compound  space group  case  method  remark  result
InGaZnO<sub>4</sub> (amorphous, quench rate = 3 K/ps)  -  O atom (bonded to 2 Ga and 1 Zn; 1.51 Å from the defect) at interstitial H (charge -1; as a hydroxyl; nearest metals Ga at 2.4 Å, Zn at 2.6 Å, Ga at 2.6 Å, In at 2.7 Å and In at 2.9 Å)  r2SCAN meta-GGA  not checked against measurements; a learned potential made the glass; metals trap two of the electrons, and in HSE06 such forms are almost never as stable as charge +1; includes a lasting rearrangement of the glass; without the cell's charged background, about 0.2 eV higher per unit of positive charge; with the core hole its sign may differ  initial-state O 1s binding-energy shift (relative to its element's mean in the defect-free film) -0.10 eV; initial-state O 1s binding-energy shift (relative to the same atom without the defect) -0.13 eV
α-quartz SiO<sub>2</sub>(0001) surface with 9.7 geminal OH groups per nm²  -  etch step (*O)SiF3 + PF5(g) → *OPF4 + SiF4(g) (PF5 breaking the last Si-O back bond; once the site has reacted with 1 HF), supercell cross-section 1.44 nm²  rev-vdW-DF2//r²SCAN+rVV10  not checked against measurements  adsorption energy before reaction (negative if bound) -0.19 eV; reaction energy (from the separated reactants to the separated products, at the best site found) 0.15 eV
amorphous oxide with a metal composition of In:Ga:Zn = 2:1:2  -  Zn atom (bonded to 4 O; 2.89 Å from the defect) at interstitial H (charge +1; as a hydroxyl; nearest metals Zn at 2.5 Å, Zn at 2.6 Å, In at 2.8 Å, Zn at 2.9 Å and Zn at 3.0 Å)  LAK on r²SCAN geometries  such values missed their lab check; a learned potential made the glass  quadrupole coupling C_Q of ⁶⁷Zn 25.3 MHz
bare monoclinic HfO2(-111)  -  surface Hf atom (bonded to 6 O, and to O of the adsorbate; 1.1 Å below the adsorbate-free surface's top heavy atom) beside the adsorbed product of the step MoO2Cl2 → MoO2Cl* + Cl*, coverage 0.76 per nm²  r²SCAN+rVV10  the product may have lower forms  shortest bond length Hf-O 2.03 Å; longest bond length Hf-O 2.22 Å; bond length Hf-O (to the adsorbate) 2.29 Å
bare Ru(0001) surface  -  Hf atom (in C13H17HfO; bonded to O and 10 C, and to 2 Ru of the surface) of reacted Hf(MeCp)2Me(OMe) (split into C13H17HfO (on Ru) and CH3 (on Ru)), adsorbed at an areal density of 0.63/nm²  r²SCAN+rVV10  other products may be lower  bond length Hf-O 2.03 Å; shortest bond length Hf-C 2.46 Å; longest bond length Hf-C 2.72 Å; shortest bond length Hf-Ru (to the surface) 2.68 Å; longest bond length Hf-Ru (to the surface) 3.24 Å; height above the adsorbate-free surface's top heavy atom 2.6 Å
diamond cubic Si  Fd-3m  Sn on Si's site next to interstitial Si, charge +1, spin 1/2, about Cs symmetry, nucleus: Si with 4 Si at 2.35 to 2.36 Å, 4.5 Å from the atom with the most spin, mean of 2 alike  DD-PBE0 on HSE06 geometries  this charge is never the stable one  net spin on the atom (in its Voronoi cell) 0.024 electrons
Mo(CH<sub>2</sub>CHCH<sub>2</sub>)<sub>2</sub> + O → Mo(CH<sub>2</sub>CHCH<sub>2</sub>) + CH<sub>2</sub>CH(CH<sub>2</sub>)O reaction with all species adsorbed on Mo(110)  -  -  optB88-vdW//rev-vdW-DF2  this method puts whole depositions too far uphill  reaction energy (each species adsorbed separately) 2.16 eV
one Hf atom on free-standing pristine monolayer 1H-WS2  -  -  rev-vdW-DF2 on r²SCAN+rVV10 geometries  the same calculation in r2SCAN+rVV10 missed its lab check; a lower state that displaces an atom of the sheet isn't counted  binding energy (at its deepest site, against the free atom, positive if bound) 2.02 eV